Computed values

InSbSc2 (space group R-3m) by HSE06 hybrid DFT -> average volume per atom 25.6 Å³/atom